Si(110) with a monolayer of H (one on each outermost Si atom), etch step (*Si)(*SiH)2SiH + HF(g) + H2O(g) → (*Si)(*SiH)2SiF + H2(g) + H2O(g) (HF replacing H, with H2O as the proton's relay), cell area 1.25 nm² by transition-state theory on HSE06-D3(BJ)//r2SCAN+rVV10 (remark: r2SCAN+rVV10 missed its lab check on barriers) → log10 k (k in s⁻¹, reaction from the adsorbed state, 25 °C) -11.6, log10 k (k in s⁻¹, reaction from the adsorbed state, 250 °C) -2.5, log10 k (k in s⁻¹, reaction from the adsorbed state, 600 °C) 2.4